Relaxed structures from a DFT study of Al on Si's site next to interstitial Cr in Si (Fd-3m)

They can include metastable forms, forms that only their symmetry keeps from distorting, and reference structures, such as a clean host or a free molecule. Many lattices were held, and may come from another functional. Learned potentials proposed many of the starting structures, and made any amorphous part.

A supercell with the defect (1 Al, 1 Cr and 215 Si atoms, charge +1, net moment 4 μB), relaxed in r2SCAN:
217
Lattice="16.3327 0 0 0 0 16.3327 0 -16.3327 0" pbc="T T T"
Si 0.68 -15.653 0.679
Si 6.128 -15.653 0.678
Si 11.559 -15.652 0.686
Si 3.404 -12.929 0.678
Si 8.854 -12.927 0.686
Si 14.288 -12.927 0.678
Si 0.68 -10.205 0.677
Si 6.128 -10.205 0.683
Si 11.57 -10.206 0.679
Si 3.405 -7.479 0.685
Si 8.847 -7.486 0.681
Si 14.29 -7.488 0.681
Si 0.681 -4.773 0.685
Si 6.127 -4.763 0.679
Si 11.567 -4.766 0.683
Si 3.406 -2.044 0.678
Si 8.845 -2.043 0.681
Si 14.287 -2.046 0.683
Si 4.769 -14.288 2.035
Si 10.201 -14.291 2.043
Si 15.651 -14.289 2.034
Si 2.045 -11.564 2.035
Si 7.489 -11.566 2.04
Si 12.93 -11.566 2.039
Si 4.766 -8.843 2.04
Si 10.209 -8.846 2.041
Si 15.654 -8.846 2.04
Si 2.041 -6.132 2.043
Si 7.487 -6.124 2.04
Si 12.93 -6.126 2.041
Si 4.767 -3.403 2.039
Si 10.207 -3.403 2.041
Si 15.649 -3.409 2.038
Si 2.044 -0.682 2.034
Si 7.487 -0.679 2.041
Si 12.924 -0.684 2.038
Si 3.407 -15.654 3.389
Si 8.845 -15.653 3.405
Si 14.287 -15.65 3.388
Si 0.679 -12.926 3.389
Si 6.128 -12.929 3.398
Si 11.554 -12.922 3.389
Si 3.404 -10.204 3.398
Si 8.847 -10.206 3.402
Si 14.286 -10.201 3.398
Si 0.68 -7.488 3.405
Si 6.127 -7.486 3.402
Si 11.568 -7.485 3.402
Si 3.41 -4.779 3.389
Si 8.847 -4.765 3.402
Si 14.291 -4.767 3.404
Si 0.683 -2.046 3.388
Si 6.132 -2.046 3.398
Si 11.565 -2.042 3.404
Si 2.055 -14.278 4.742
Si 12.899 -14.302 4.732
Si 2.031 -3.434 4.731
Si 15.644 -0.688 4.743
Si 7.486 -14.288 4.761
Si 4.772 -11.56 4.752
Si 10.204 -11.566 4.764
Si 15.66 -11.559 4.75
Si 2.044 -8.846 4.761
Si 7.488 -8.845 4.762
Si 12.929 -8.844 4.764
Si 4.767 -6.128 4.764
Si 10.208 -6.124 4.763
Si 15.65 -6.129 4.765
Si 7.488 -3.404 4.764
Si 12.925 -3.407 4.759
Si 4.774 -0.672 4.751
Si 10.204 -0.683 4.766
Si 6.129 -15.65 6.123
Si 11.562 -15.651 6.125
Si 0.683 -15.649 6.075
Si 3.41 -12.922 6.106
Si 8.845 -12.928 6.125
Si 14.218 -12.89 6.056
Si 0.682 -10.203 6.122
Si 6.127 -10.206 6.124
Si 11.561 -10.2 6.122
Si 3.405 -7.488 6.125
Si 8.847 -7.485 6.124
Si 14.29 -7.489 6.127
Si 0.681 -4.772 6.125
Si 6.133 -4.771 6.122
Si 11.567 -4.765 6.126
Si 3.443 -2.116 6.056
Si 8.843 -2.043 6.127
Si 14.29 -2.044 6.112
Si 15.577 -14.245 7.382
Si 2.087 -0.758 7.382
Si 4.758 -14.284 7.472
Si 10.204 -14.291 7.486
Si 2.048 -11.573 7.471
Si 7.483 -11.569 7.486
Si 12.914 -11.557 7.493
Si 4.764 -8.849 7.486
Si 10.206 -8.844 7.486
Si 15.654 -8.85 7.488
Si 2.042 -6.129 7.487
Si 7.489 -6.127 7.486
Si 12.93 -6.126 7.485
Si 4.776 -3.418 7.493
Si 10.207 -3.402 7.485
Si 15.644 -3.402 7.472
Si 7.482 -0.679 7.488
Si 12.932 -0.689 7.473
Si 3.402 -15.698 8.772
Si 8.843 -15.651 8.848
Si 14.28 -15.657 8.847
Si 0.637 -12.929 8.774
Si 11.565 -12.933 8.848
Si 8.847 -10.208 8.847
Si 14.295 -10.212 8.849
Si 0.681 -7.489 8.848
Si 6.125 -7.486 8.847
Si 11.57 -7.487 8.847
Si 3.4 -4.769 8.848
Si 8.845 -4.762 8.847
Si 14.292 -4.767 8.848
Si 0.676 -2.055 8.847
Si 6.12 -2.037 8.85
Si 11.566 -2.04 8.848
Cr 0.745 -15.588 8.882
Si 6.12 -12.929 8.85
Si 3.404 -10.212 8.85
Si 7.484 -14.288 10.207
Si 12.934 -14.283 10.215
Si 10.207 -11.569 10.209
Si 15.655 -11.587 10.211
Si 4.811 -11.521 10.213
Si 2.044 -8.848 10.207
Si 7.507 -8.826 10.207
Si 12.93 -8.85 10.211
Si 4.765 -6.126 10.21
Si 10.208 -6.124 10.209
Si 15.653 -6.128 10.207
Si 2.05 -3.4 10.215
Si 7.483 -3.402 10.211
Si 12.909 -3.424 10.203
Si 4.745 -0.677 10.211
Si 10.205 -0.679 10.206
Si 15.584 -0.75 10.27
Al 2.146 -14.185 10.367
Si 0.641 -15.692 11.615
Si 11.567 -15.655 11.566
Si 6.116 -15.642 11.566
Si 8.845 -12.929 11.57
Si 14.293 -12.935 11.581
Si 0.69 -10.216 11.566
Si 6.158 -10.174 11.573
Si 11.568 -10.21 11.571
Si 3.404 -7.488 11.57
Si 8.856 -7.477 11.573
Si 14.292 -7.489 11.569
Si 0.677 -4.765 11.567
Si 6.123 -4.764 11.571
Si 11.56 -4.773 11.576
Si 14.233 -2.099 11.614
Si 3.398 -2.04 11.582
Si 8.844 -2.041 11.569
Si 3.529 -12.804 11.683
Si 10.209 -14.288 12.927
Si 7.491 -11.565 12.933
Si 12.929 -11.568 12.933
Si 15.655 -8.853 12.924
Si 4.768 -8.841 12.933
Si 10.21 -8.846 12.931
Si 2.044 -6.124 12.927
Si 7.487 -6.122 12.931
Si 12.93 -6.129 12.932
Si 4.764 -3.404 12.933
Si 10.203 -3.403 12.932
Si 15.659 -3.417 12.947
Si 7.48 -0.678 12.924
Si 12.915 -0.673 12.947
Si 4.801 -14.284 12.973
Si 15.635 -14.302 12.95
Si 2.048 -11.532 12.972
Si 2.031 -0.698 12.951
Si 8.847 -15.652 14.286
Si 14.278 -15.652 14.313
Si 3.399 -15.65 14.291
Si 0.683 -12.934 14.291
Si 6.153 -12.927 14.319
Si 11.568 -12.931 14.293
Si 3.406 -10.181 14.319
Si 8.85 -10.206 14.294
Si 14.293 -10.209 14.289
Si 0.68 -7.486 14.286
Si 6.126 -7.482 14.294
Si 11.569 -7.488 14.294
Si 3.402 -4.765 14.293
Si 8.845 -4.764 14.294
Si 14.286 -4.773 14.299
Si 0.68 -2.055 14.314
Si 6.124 -2.04 14.289
Si 11.56 -2.046 14.299
Si 15.654 -11.569 15.649
Si 4.764 -0.679 15.649
Si 2.042 -14.291 15.654
Si 7.505 -14.292 15.665
Si 12.918 -14.29 15.663
Si 4.769 -11.564 15.657
Si 10.211 -11.568 15.653
Si 2.041 -8.829 15.664
Si 7.487 -8.845 15.651
Si 12.933 -8.847 15.651
Si 4.765 -6.122 15.652
Si 10.208 -6.125 15.653
Si 15.654 -6.13 15.654
Si 2.043 -3.414 15.663
Si 7.486 -3.4 15.651
Si 12.928 -3.405 15.654
Si 10.202 -0.679 15.654
Si 15.648 -0.684 15.659

A supercell with the defect (1 Al, 1 Cr and 63 Si atoms, charge +1, net moment 4 μB), relaxed in r2SCAN:
65
Lattice="10.8884 0 0 0 0 10.8885 0 -10.8885 0" pbc="T T T"
Si 0.688 -10.216 0.671
Si 6.142 -10.19 0.69
Si 3.397 -7.486 0.691
Si 8.8 -7.533 0.724
Si 0.641 -4.803 0.723
Si 6.117 -4.756 0.671
Si 8.847 -2.047 0.691
Si 3.521 -1.924 0.782
Si 10.219 -8.864 2.048
Si 4.765 -8.842 2.044
Si 7.468 -6.113 2.048
Si 7.491 -0.679 2.043
Si 2.032 -6.139 2.052
Si 4.798 -3.394 2.069
Si 10.193 -3.412 2.052
Si 2.05 -0.646 2.069
Si 3.405 -10.194 3.417
Si 8.845 -10.211 3.406
Si 0.682 -7.498 3.408
Si 6.122 -7.488 3.406
Si 3.402 -4.764 3.389
Si 8.834 -4.763 3.408
Si 0.68 -2.042 3.39
Si 6.139 -2.039 3.417
Si 2.057 -3.387 4.744
Si 2.028 -8.864 4.757
Si 7.487 -8.846 4.763
Si 4.769 -6.11 4.756
Si 10.198 -6.134 4.75
Si 7.469 -3.416 4.757
Si 4.772 -0.672 4.761
Si 10.223 -0.674 4.755
Si 0.683 -10.211 6.133
Si 6.127 -10.206 6.127
Si 3.442 -7.548 6.066
Si 8.845 -7.489 6.12
Si 0.684 -4.76 6.073
Si 6.122 -4.762 6.133
Si 3.409 -2.035 6.111
Si 8.785 -2.002 6.066
Si 2.082 -6.2 7.385
Si 10.133 -3.362 7.385
Si 4.771 -8.858 7.495
Si 10.202 -8.847 7.478
Si 7.486 -6.131 7.478
Si 4.755 -3.396 7.477
Si 2.048 -0.689 7.477
Si 7.475 -0.673 7.494
Si 0.676 -7.497 8.849
Si 3.402 -4.814 8.769
Si 8.835 -4.768 8.848
Si 0.631 -2.043 8.77
Si 3.399 -10.215 8.852
Si 8.851 -10.213 8.851
Si 6.12 -7.482 8.851
Cr 0.751 -4.694 8.878
Si 6.118 -2.044 8.853
Si 7.482 -8.851 10.207
Si 2.052 -8.843 10.211
Si 4.744 -6.121 10.212
Si 7.49 -3.392 10.211
Si 10.212 -0.7 10.211
Si 4.804 -0.64 10.21
Si 10.144 -6.188 10.27
Al 2.142 -3.301 10.36

A supercell with the defect (1 Al, 1 Cr and 63 Si atoms, charge +1, net moment 4 μB), relaxed in HSE06:
65
Lattice="10.8884 0 0 0 0 10.8885 0 -10.8885 0" pbc="T T T"
Si 0.688 -10.217 0.668
Si 6.142 -10.19 0.691
Si 3.397 -7.486 0.691
Si 8.794 -7.539 0.728
Si 0.638 -4.806 0.742
Si 6.116 -4.756 0.668
Si 8.847 -2.047 0.691
Si 3.527 -1.918 0.789
Si 10.22 -8.867 2.045
Si 4.765 -8.841 2.043
Si 7.466 -6.113 2.045
Si 7.491 -0.679 2.043
Si 2.034 -6.143 2.058
Si 4.801 -3.394 2.069
Si 10.189 -3.41 2.058
Si 2.05 -0.644 2.069
Si 3.405 -10.195 3.417
Si 8.846 -10.211 3.406
Si 0.681 -7.503 3.408
Si 6.122 -7.487 3.406
Si 3.404 -4.764 3.39
Si 8.83 -4.763 3.408
Si 0.68 -2.04 3.39
Si 6.139 -2.04 3.417
Si 10.195 -6.138 4.743
Si 2.06 -3.385 4.74
Si 2.028 -8.868 4.756
Si 7.487 -8.845 4.761
Si 4.771 -6.109 4.756
Si 7.465 -3.417 4.757
Si 4.772 -0.672 4.76
Si 10.223 -0.673 4.756
Si 0.682 -10.212 6.136
Si 6.127 -10.206 6.125
Si 3.445 -7.554 6.061
Si 8.844 -7.489 6.12
Si 0.683 -4.761 6.061
Si 6.121 -4.762 6.136
Si 3.409 -2.036 6.112
Si 8.779 -1.999 6.062
Si 2.087 -6.202 7.374
Si 10.131 -3.357 7.374
Si 4.773 -8.859 7.494
Si 10.201 -8.846 7.478
Si 7.487 -6.131 7.478
Si 4.756 -3.394 7.477
Si 2.05 -0.688 7.476
Si 7.474 -0.672 7.494
Si 0.675 -7.496 8.85
Si 3.403 -4.816 8.766
Si 8.836 -4.769 8.85
Si 0.629 -2.04 8.767
Si 3.4 -10.215 8.852
Si 8.851 -10.213 8.851
Si 6.12 -7.482 8.851
Cr 0.76 -4.684 8.883
Si 6.118 -2.044 8.852
Si 7.48 -8.853 10.205
Si 2.053 -8.842 10.21
Si 4.744 -6.122 10.209
Si 7.491 -3.391 10.21
Si 10.211 -0.7 10.209
Si 4.805 -0.639 10.21
Si 10.141 -6.192 10.284
Al 2.144 -3.299 10.379

A supercell with the defect (1 Al, 1 Cr and 63 Si atoms, charge +1, net moment 4 μB), relaxed in PBEsol:
65
Lattice="10.8884 0 0 0 0 10.8885 0 -10.8885 0" pbc="T T T"
Si 0.69 -10.217 0.668
Si 6.145 -10.187 0.694
Si 3.397 -7.486 0.692
Si 8.803 -7.531 0.725
Si 0.641 -4.802 0.7
Si 6.116 -4.755 0.668
Si 8.848 -2.047 0.692
Si 3.527 -1.919 0.782
Si 10.223 -8.865 2.047
Si 4.765 -8.84 2.045
Si 2.027 -6.135 2.043
Si 7.468 -6.11 2.047
Si 10.197 -3.416 2.044
Si 7.492 -0.68 2.045
Si 4.799 -3.397 2.071
Si 2.049 -0.646 2.07
Si 3.406 -10.193 3.419
Si 8.845 -10.21 3.408
Si 0.683 -7.495 3.408
Si 6.122 -7.486 3.408
Si 3.396 -4.764 3.387
Si 8.838 -4.762 3.408
Si 0.68 -2.046 3.387
Si 6.141 -2.038 3.42
Si 2.053 -3.39 4.749
Si 2.025 -8.862 4.759
Si 7.486 -8.845 4.763
Si 4.768 -6.103 4.755
Si 10.2 -6.133 4.756
Si 7.471 -3.419 4.761
Si 4.773 -0.672 4.763
Si 10.229 -0.673 4.755
Si 0.685 -10.212 6.139
Si 6.128 -10.205 6.128
Si 3.447 -7.547 6.066
Si 8.844 -7.489 6.121
Si 0.682 -4.762 6.089
Si 6.12 -4.76 6.139
Si 3.409 -2.036 6.111
Si 8.787 -1.998 6.066
Si 2.072 -6.203 7.387
Si 10.129 -3.372 7.389
Si 4.771 -8.858 7.5
Si 10.204 -8.845 7.48
Si 7.488 -6.13 7.479
Si 4.747 -3.398 7.483
Si 2.046 -0.697 7.482
Si 7.476 -0.673 7.499
Si 0.676 -7.488 8.848
Si 3.382 -4.814 8.769
Si 8.843 -4.768 8.848
Si 0.632 -2.063 8.77
Si 3.395 -10.216 8.854
Si 8.857 -10.215 8.853
Si 6.118 -7.477 8.853
Cr 0.745 -4.701 8.861
Si 6.117 -2.047 8.853
Si 2.051 -8.838 10.21
Si 7.484 -8.849 10.206
Si 4.735 -6.115 10.21
Si 7.494 -3.393 10.21
Si 10.218 -0.709 10.21
Si 4.809 -0.635 10.207
Si 10.146 -6.186 10.258
Al 2.142 -3.303 10.351

A supercell with the defect (1 Al, 1 Cr and 63 Si atoms, charge +1, net moment 4 μB), relaxed in RPBE:
65
Lattice="10.8884 0 0 0 0 10.8885 0 -10.8885 0" pbc="T T T"
Si 0.689 -10.217 0.668
Si 6.144 -10.188 0.692
Si 3.397 -7.485 0.692
Si 8.799 -7.534 0.728
Si 0.642 -4.802 0.712
Si 6.116 -4.756 0.669
Si 8.847 -2.047 0.692
Si 3.527 -1.918 0.784
Si 10.222 -8.866 2.048
Si 4.765 -8.841 2.044
Si 2.03 -6.137 2.048
Si 7.467 -6.111 2.048
Si 10.196 -3.414 2.048
Si 7.491 -0.679 2.044
Si 4.798 -3.397 2.07
Si 2.048 -0.647 2.069
Si 3.406 -10.194 3.417
Si 8.845 -10.21 3.407
Si 0.682 -7.496 3.407
Si 6.122 -7.487 3.407
Si 3.399 -4.764 3.388
Si 8.837 -4.762 3.408
Si 0.681 -2.045 3.389
Si 6.14 -2.038 3.418
Si 2.056 -3.389 4.747
Si 2.026 -8.864 4.757
Si 7.486 -8.846 4.764
Si 4.77 -6.105 4.755
Si 10.199 -6.134 4.753
Si 7.469 -3.419 4.758
Si 4.772 -0.672 4.762
Si 10.227 -0.673 4.755
Si 0.684 -10.212 6.137
Si 6.127 -10.205 6.128
Si 3.449 -7.551 6.063
Si 8.844 -7.489 6.121
Si 0.683 -4.761 6.08
Si 6.121 -4.76 6.137
Si 3.409 -2.035 6.112
Si 8.783 -1.996 6.063
Si 2.08 -6.205 7.382
Si 10.128 -3.365 7.383
Si 4.772 -8.858 7.499
Si 10.202 -8.846 7.479
Si 7.487 -6.131 7.479
Si 4.751 -3.396 7.481
Si 2.047 -0.693 7.48
Si 7.475 -0.672 7.498
Si 0.676 -7.493 8.848
Si 3.393 -4.814 8.769
Si 8.839 -4.768 8.848
Si 0.631 -2.051 8.77
Si 3.397 -10.215 8.853
Si 8.855 -10.214 8.853
Si 6.119 -7.478 8.853
Cr 0.747 -4.698 8.87
Si 6.118 -2.046 8.853
Si 7.483 -8.85 10.205
Si 2.051 -8.84 10.211
Si 4.739 -6.118 10.211
Si 7.492 -3.393 10.211
Si 10.215 -0.705 10.21
Si 4.807 -0.637 10.207
Si 10.142 -6.19 10.267
Al 2.145 -3.298 10.358
